r2SCAN+rVV10 predicts that the reaction P-O + CH3OH → P-OCH3 + H-O of one molecule with one P-O bond in Si32P4O74 model of phosphosilicate glass with one phosphorus atom per eight silicon atoms (at one 1.56 Å bond picked as typical, with the attacked P bonded to 4 O, and the leaving O to 1 P and 1 Si at an angle of 144° to the bond, with the molecule beside it, before it reacts) (remark: the glass is a bond-switching model) has a Bader charge on the attacked P atom of 3.78 e, a Bader effective charge of the departing O atom of -1.60 e, a Bader charge on the O atom of the molecule of -1.20 e and a partial charge (Bader) on the transferred H of 0.64 e. HSE06 on r2SCAN geometries predicts that an H atom (neighbours Zn at 1.63 Å (which has 3 O), Zn at 1.68 Å (3 O); nearest O at 2.86 and 2.86 Å) at an O vacancy holding one H (charge +1; as H on metal; the missing O was bonded to 1 Ga and 2 Zn; nearest metals Zn at 1.7 Å, Zn at 1.9 Å, Ga at 2.4 Å, Zn at 2.8 Å and Zn at 2.8 Å) in amorphous Ga-Zn oxide (Ga:Zn = 1:5) (remark: such values missed their lab check, which had only other elements; a learned potential made the glass) has a ²H C_Q of 0.067 MHz and a quadrupolar asymmetry of 0.43. rev-vdW-DF2//r2SCAN+rVV10 predicts that the reaction MoOCl4 → MoOCl3* + Cl* (dissociative adsorption) on bare Pt(111) (1.07 nm² cell) (remark: not checked against measurements; its electronic state is in doubt) has an adsorption energy of the reactant before it reacts (negative values mean binding) of -1.79 eV. HSE06 on r2SCAN geometries gives a Zn atom (bonded to 5 O at 2.03 to 2.25 Å) (the lower in coupling of 2 such) in amorphous In-Zn oxide (In:Zn = 2:1) (defect-free, quenched sample 5) (remark: such values missed their lab check; a learned potential made the glass) a C_Q (e²qQ/h) of ⁶⁷Zn of 14.8 MHz. r2SCAN ΔSCF on r2SCAN+rVV10 geometries predicts that an N atom (in C12H29N3Ta; bonded to C and Ta) of the adsorbed product of the step O-H* + Ta(NtBu)(NEt2)3 → O-Ta(NtBu)(NEt2)2* + HNEt2 on hydroxylated m-ZrO2(001) at a bridging OH coverage of 7.5 nm⁻² (coverage 0.93 per nm²) (remark: not checked against measurements; the product may have lower forms) has a core-level N 1s binding-energy shift (relative to N bonded to C and Ta in gaseous Ta(NtBu)(NEt2)3) of -0.29 eV, an initial-state part of the N 1s shift (relative to N bonded to C and Ta in gaseous Ta(NtBu)(NEt2)3) of 0.61 eV and a final-state (screening) part of the N 1s shift (relative to N bonded to C and Ta in gaseous Ta(NtBu)(NEt2)3) of -0.90 eV. PBEsol ΔSCF on r2SCAN+rVV10 geometries gives a Si atom (bonded to 2 C and 2 Cl) of intact adsorbed SiMe2Cl2 on bare Ir(111) (coverage 0.98 per nm²) (remark: not checked against measurements; at best metastable, as a reacted form is lower) a core-level Si 2p3/2 binding-energy shift (relative to Si bonded to 2 C and 2 Cl in gaseous SiMe2Cl2, after adding the adsorbate-free surface's work function) of -0.82 eV. r2SCAN+rVV10 gives ZnO, layered hexagonal, buckling suppressed by constraint, Cd dopant on 25% of cation sites (clamped to the wurtzite phase's (0001) plane at 0% biaxial strain, one quasi-random Zn36Cd12O48 cell) a mean Bader charge on Zn atoms of 1.30 e, a mean Bader charge on Cd atoms of 1.23 e and a mean Bader charge on O atoms of -1.28 e. r2SCAN+rVV10 gives a surface Co atom (bonded to 9 Co, and to N of the adsorbate; 0.1 Å above the adsorbate-free surface's top heavy atom; one of 3 alike) beside the adsorbed product of the step Ti(NMe2)4 → Ti(NMe2)3* + NMe2* on bare Co(0001) (coverage 1.19 per nm²) (remark: the product may have lower forms) a length of the shortest cobalt–cobalt bond of 2.44 Å, a longest Co–Co bond length of 2.54 Å and a Co–N bond length to the adsorbate of 2.01 Å. collision-limit rate theory on ωB97M-V//ωB97X-D3(BJ) gives In(OH)2Cl + H2O → In(OH)3 + HCl (gas-phase protonolysis) (remark: this method missed its lab check on rates; no saddle was found, and the real rate may be far lower) a decadic logarithm of an upper limit on the probability that a collision results in reaction at 100 °C in the high-pressure limit of -12.2, a decadic logarithm of an upper limit on the probability that a collision results in reaction at 200 °C in the high-pressure limit of -9.7, a decadic logarithm of an upper limit on the probability that a collision results in reaction at 300 °C in the high-pressure limit of -8.1 and a decadic logarithm of an upper limit on the probability that a collision results in reaction at 400 °C in the high-pressure limit of -6.9. rev-vdW-DF2//r2SCAN+rVV10 gives the reaction AsH2* → AsH* + H* (decomposition of an adsorbed fragment; the group's H moves to a surface Ge atom that is two bonds from its site, and its As atom bonds to a surface Ge atom that is two bonds from its site) at the two atoms of one dimer (Ge-AsH2 and Ge-H) on otherwise adsorbate-free Si(001)-(2×1) capped by one monolayer of Ge (2.36 nm² cell) (remark: r2SCAN+rVV10 missed its lab check on barriers; a bare dimer is flat rather than buckled in some state; a spin crossing wasn't calculated; a state with two lone dangling bonds may have a lower, spin-polarized form; its electronic state is in doubt) an activation energy barrier (Ea) of 0.98 eV and an Ea,rev of 0.67 eV. transition-state theory on r2SCAN+rVV10 predicts that the reaction Se-Se + HF → Se-F + H-Se of one molecule with one Se-Se bond in As2Se3 (amorphous) (at one 2.37 Å bond picked as typical, with the attacked Se bonded to 1 Se and 1 As, and the leaving Se to 1 Se and 1 As at an angle of 90° to the bond) (remark: not checked against measurements; a learned potential made the glass; other bonds change too; no tunnelling or back reaction) has a lg A at 900 °C (prefactor A in s⁻¹, incl. ZPVE contribution) of 12.4. PBEsol on r2SCAN geometries predicts that vacancy-mediated migration of beryllium in NbC (Fm-3m) (on C's site, paired with a vacancy of C) (remark: not checked against measurements; the ideal crystal is unstable in this method) has a solute–vacancy binding enthalpy at 0 K (positive when the pair is bound) of -0.15 eV. PBEsol on HSE06 geometries gives a gold dopant on a hafnium site (Au_Hf) in ZrHfO4 (Pc) (polar orthorhombic phase, Hf and Zr in alternate (001) planes, charge -2, spin 1/2, about C1 symmetry, nucleus: Zr with 7 O at 2.05 to 2.23 Å, 3.44 Å from the atom with the most spin) (remark: hardly checked against measurements for such a metal; the isotropic part lacks core polarization) a ⁹¹Zr dipolar hyperfine term T (A∥ = a_iso + 2T) of -0.27 MHz. r2SCAN on HSE06 geometries predicts that the nitrogen-vacancy pair (N_O–V_O) in hexagonal La2O3 (charge 0, spin 1/2, on the O site with 6 La at a mean 2.73 Å and the O site with 4 La at a mean 2.39 Å, about Cs symmetry, nucleus: O with 4 La at 2.30 to 2.45 Å, 2.3 Å from the atom with the most spin) has a quadrupolar coupling constant χ of oxygen-17 of -0.36 MHz and a Voronoi spin population of the atom of 0.006 electrons. HSE06-D3(BJ)//r2SCAN+rVV10 gives the ligand transfer O* + BF3 → O-BF2* + F*, which hands F to a top Ti atom (originally bonded to 5 O) on clean rutile TiO2(110) surface (1.15 nm² cell) (remark: not checked against measurements; sensitive to the slab's thickness) a ΔE_ads before reaction (negative if bound) of -0.95 eV, an energy of reaction, separated reactants to product of -1.46 eV and a ΔE (separated reactants → product, best site) of -1.46 eV. DFT-r2SCAN predicts that GaSb (F-43m) (in tension along [221], other stresses relaxed) has a small-strain Young's modulus of 96 GPa. HSE06 (relaxed in HSE06) gives interstitial hydrogen in amorphous indium hafnium zinc oxide (In:Hf:Zn = 3:1:2) (mean over sites) (remark: a learned potential made the glass; not checked against measurements; the RPA puts such levels lower in energy) an E_CBM − ε(+1/-1) (hydride only for q = -1) of -0.57 eV. LAK ΔSCF on r2SCAN geometries gives an In atom (with a share of the trapped electrons; neighbours O at 2.05, 2.11 and 2.18 Å; nearest metal Zn at 2.73 Å; 1.8 Å from the defect) at an O vacancy (charge 0; the missing O was bonded to 1 In and 3 Zn; nearest metals Zn at 1.7 Å, In at 1.8 Å, Zn at 2.1 Å, Zn at 2.2 Å and Zn at 3.2 Å) in amorphous In-Zn mixed oxide with a molar In-to-Zn ratio of 1:5 (remark: not checked against measurements; a learned potential made the glass; includes a lasting rearrangement of the glass) a ΔBE(In 3d) relative to the In mean in the defect-free film of 0.02 eV. LAK on r2SCAN geometries gives InSb (F-43m) with Zn on 1.56% of the In sites (2.3×10²⁰ cm⁻³) (periodic array of neutral dopants, at the undoped r2SCAN+rVV10 lattice, no spin-orbit coupling) (remark: the same calculation in HSE06 missed its lab check) a BM shift (undoped host, RBA, same hole density p) of 0.270 eV, a rigid-band m*_opt of the dopant-free host at matched hole concentration of 0.371 m₀ and an unscreened ħω_p (undoped host, rigid bands, same hole concentration) of 0.916 eV. transition-state theory on RPBE with r2SCAN+rVV10's prefactor predicts that a single Ni adatom at a triangular-microfacet step edge (B step) on the (111) face of Al (remark: the same calculation in r2SCAN+rVV10 missed its lab check on barriers; the adatom is metastable, as it's lower once it enters or rearranges the surface) has a per-path rate constant for adatom hopping on the terrace at 25 °C of 2e+10 s⁻¹ and a per-path rate constant for adatom hopping on the terrace at 100 °C of 5.7e+10 s⁻¹. DFT-HSE06 gives O vacancy with added H near the amorphous HfO2/amorphous SiO2 interface (2.0 Å into the amorphous HfO2 from interface 1) (remark: one site in one model) a total spin moment in charge state -1 of 0.00 μ_B, a nearest-neighbour distance of the H atom (H–Hf), q = -1 of 1.815 Å and a partial charge of the hydrogen atom from intrinsic atomic orbitals, charge state -1 of -0.21 e. HSE06 on r2SCAN+rVV10 geometries predicts that monolayer boron phosphide on a polar monolayer of α-In2Se3-type Ga2Se3 (2×2 on √3×√3 cells, rotated by 30°, the polar layer strained to fit, as the polar layer's dipole switches from away from boron phosphide to toward it) (remark: not checked against measurements) has a change in the valence band offset (boron phosphide's edge minus the polar layer's) of -1.273 eV, a change in the conduction band offset (boron phosphide's edge minus the polar layer's) of -1.847 eV and a change in the mean electrostatic potential at boron phosphide's atoms relative to the polar layer's of 1.280 V. r2SCAN-D4/SMD//B3LYP-D4 predicts that the aqueous oxidation of the Ge-Ge bond of GeH2(GeH3)-GeH3 (a cluster model of germanium) by peracetic acid (3 further explicit waters, etchant at 1 mol/L, one-step oxidation) (remark: this method missed its lab check; the change with temperature is unreliable; ωB97M-V's barriers for Ge and SiGe are far above those from measured etch rates) has a log10(k_Eyring/s⁻¹) per bond at 80 °C with 1 mol/L etchant of -1.3. HSE06 on r2SCAN geometries predicts that a Zn atom (neighbours O at 1.91, 1.91 and 2.15 Å; nearest metal Ga at 2.78 Å; 1.67 Å from the defect) at an O vacancy holding one H (charge 0; as H on metal; the missing O was bonded to 1 In, 1 Ga and 1 Zn; nearest metals Zn at 1.7 Å, Ga at 1.8 Å, In at 2.3 Å, Zn at 3.4 Å and Zn at 3.5 Å) in amorphous indium gallium zinc oxide with an atomic ratio of In:Ga:Zn = 5:1:6 (remark: a learned potential made the glass; it may ionize in a larger cell; this form is never the stable one in HSE06) has a Ns↑ − Ns↓ in the atom's PAW sphere of 0.029 electrons, a p-orbital spin population in the atom's PAW sphere of 0.043 electrons and a d-orbital spin population in the atom's PAW sphere of 0.016 electrons. rev-vdW-DF2 gives SiCl4 on Si-terminated C54 TiSi2(111) with a preadsorbed iodine density of 5.9 × 10¹⁴ atoms/cm² (1.36 nm² cell) (remark: the layer has a lower arrangement that the search missed) a net adsorbate charge (Bader partitioning of the electron density) of -0.04 e, a ΔΦ (after minus before adsorption) of -0.05 eV and a highest-frequency harmonic mode of the adsorbate of 589 1/cm. r2SCAN ΔSCF gives Al on Mg's site next to B on Mg's site in MgO (Fm-3m) (charge +2, atom: O with 1 B at 1.41 Å and 4 Mg at 2.17 to 2.25 Å, 1.4 Å from the defect) (remark: such values missed their lab check) a ΔEB(O 1s) relative to the perfect crystal of 2.65 eV, an initial-state contribution to the O 1s core-level shift relative to the perfect crystal of 2.49 eV and a ΔEB(O 1s) due to final-state effects (vs. the pristine host) of 0.16 eV. PBE0-D3(BJ)/SMD//B3LYP-D4 gives Si–Ge bond cleavage in Si(GeH3)(OH)2-GeH3 (SiGe cluster model) by HF with HCl in aqueous solution (3 further explicit waters, etchant at 1 mol/L, its parts already together, associative path) (remark: this method missed its lab check) a ΔG at 25 °C from the separated reactants to the first transition state (Si–F bond formation with hydrogen transfer) of 56.0 kJ/mol, a relative Gibbs energy of intermediate 1 (adduct, 25 °C, separated reactants = 0) of 24.7 kJ/mol, a ΔG(IM2) relative to isolated reactants (adduct, T = 25 °C) of 59.0 kJ/mol, a ΔG(separated reactants → Si-Ge cleavage TS3) at 25 °C of 78.0 kJ/mol and a Gibbs energy at 25 °C of the third reaction intermediate (bond broken, new group bonded to the center) minus that of the separated reactants of 60.4 kJ/mol. DFT-HSE06 gives the lanthanum-oxygen pair (La_Al–O_i) in α-Al2O3 (charge -1, spin 1/2, about C1 symmetry, nucleus: Al with 6 O at 1.82 to 2.18 Å, 1.85 Å from the atom with the most spin) (remark: this charge is never the stable one) a ²⁷Al quadrupolar coupling constant of 7.45 MHz, a η_EFG of 0.82, a Voronoi spin population of the atom of -0.006 electrons, a Ns↑ − Ns↓ in the atom's PAW sphere of -0.001 electrons, a p-orbital spin population in the atom's PAW sphere of -0.003 electrons and a d-orbital spin population in the atom's PAW sphere of -0.002 electrons. DFT-r2SCAN gives the beryllium-vacancy pair (Be_Ga–V_As) in CuAu-I ordered GaInAs2 (In and Ga in alternate (001) planes (the real alloy is mostly random), charge +2) an average Bader charge of 2 In atoms 4.9 Å from the defect center of 0.70 e, a net Bader charge of one gallium atom located 5.0 Å from the centre of the defect of 0.68 e and an average Bader charge of 2 As atoms 5.7 Å from the defect center of -0.68 e. DFT-r2SCAN predicts that PtAl2 (Fm-3m) (fluorite-type structure, in tension along [211], other stresses relaxed) has a minimum phonon frequency over q-points commensurate with a small supercell at a tensile strain of 5% (excluding acoustic modes at Γ, imaginary given as negative) of 1.63 THz and a minimum phonon frequency over q-points commensurate with a small supercell at a tensile strain of 6.2% (excluding acoustic modes at Γ, imaginary given as negative) of 1.17 THz. rev-vdW-DF2 gives a bilayer of GaSe-type GaInS2 (S-In-Ga-S from the bottom) on SnS2 in AbC BaaB stacking (sites lettered from the bottom, anions in capitals, strained to a common lattice) (remark: not checked against measurements) a VBM relative to the vacuum level above of -6.269 eV and a CB edge position vs. top vacuum level of -5.175 eV. rev-vdW-DF2 predicts that the reaction HCO* → CO* + H* on Al-terminated NiAl(100) (remark: this method missed its lab check) has an Ea from the adsorbed reactant of 1.84 eV.